At the r²SCAN level, a neutral Pt-on-Y antisite (next to 5 Ga and 2 Pt) in Y4PtGa3 (space group Cm) (32-atom cell) shows a mean outward NN displacement Δr around the defect of -0.233 Å and a maximum host-atom displacement of 1.249 Å.